formula, space group, case, method, result, measured
monoclinic GaAlS3, Cm, -, MACE-MPA-0 (machine-learned potential), Voigt–Reuss–Hill shear modulus 31.67 GPa; Hill Young's modulus E_H 83.01 GPa; Poisson's ratio (Voigt–Reuss–Hill average) 0.310; longitudinal sound speed in the polycrystalline material 5.935 km/s; v_t (polycrystal) 3.111 km/s; Debye temperature from elastic constants 384.4 K, -
cubic PbTiO3, Pm-3m, using the BaTiO3 cell parameters, PBEsol, Voigt–Reuss–Hill shear modulus 85.21 GPa; Hill Young's modulus E_H 215.6 GPa; C11 252.1 GPa; C12 103.3 GPa; C44 93.29 GPa, "unstrained PbTiO3 (P4mm): Young's modulus = 81 GPa (298 K); unstrained PbTiO3 (cubic paraelectric, Pm-3m): C11 = 234 GPa (783 K), C44 = 62 GPa (783 K)"
trigonal NbSiC2, P3m1, -, PET-MAD-S 1.6 (machine-learned potential), Voigt–Reuss–Hill shear modulus 105.1 GPa; Hill Young's modulus E_H 268.4 GPa; C11 365.5 GPa; C12 102.4 GPa; C13 113.1 GPa; C33 418.5 GPa, -
monoclinic Au2SiS3, Cc, -, PET-OMat-S (machine-learned potential), Voigt–Reuss–Hill shear modulus 12.38 GPa; Hill Young's modulus E_H 29.43 GPa; Poisson's ratio (Voigt–Reuss–Hill average) 0.189; longitudinal sound speed in the polycrystalline material 2.486 km/s; v_t (polycrystal) 1.540 km/s; Debye temperature from elastic constants 167.5 K, -
cubic BaCaZr2O6, Fm-3m, -, PBEsol+U, Voigt–Reuss–Hill shear modulus 93.55 GPa; Hill Young's modulus E_H 236.0 GPa; C11 336.9 GPa; C12 78.83 GPa; C44 75.27 GPa, -
Y2ZnO4, R3m, -, MACE-MPA-0 (machine-learned potential), Voigt–Reuss–Hill shear modulus 43.91 GPa; Hill Young's modulus E_H 117.6 GPa; C11 222.3 GPa; C12 132.9 GPa; C13 90.39 GPa; C33 118.0 GPa, -
B1 MgO, -, -, PBE, Voigt–Reuss–Hill shear modulus 125.2 GPa; Hill Young's modulus E_H 294.3 GPa; C11 278.1 GPa; C12 87.63 GPa; C44 150.3 GPa, "shear modulus = 132 GPa (298 K), Young's modulus = 305 GPa (polycrystal, fully dense), C11 = 289.2 GPa (rock-salt, single crystal, 293 K), C12 = 93 GPa (periclase, single crystal, 298 K, adiabatic), C44 = 155 GPa"
orthorhombic MoRu2IrO8, Pmmm, -, SevenNet-0 (machine-learned potential), Voigt–Reuss–Hill shear modulus 61.09 GPa; Hill Young's modulus E_H 169.7 GPa, -